DFT results

When a Zn atom (bonded to 4 O; 2.49 Å from the defect) at interstitial H (charge -1; as a hydroxyl; nearest metals Zn at 2.5 Å, Ga at 2.7 Å, In at 2.9 Å, Ga at 3.3 Å and Ga at 3.6 Å) in low-density a-InGaZnO4 model with ρ = 5.24 g·cm⁻³ is calculated with HSE06 on r2SCAN geometries (remark: such values missed their lab check; a learned potential made the glass; metals trap two of the electrons, and in HSE06 such forms are almost never as stable as charge +1; includes a lasting rearrangement of the glass), the quadrupole coupling C_Q of ⁶⁷Zn is 24.4 MHz.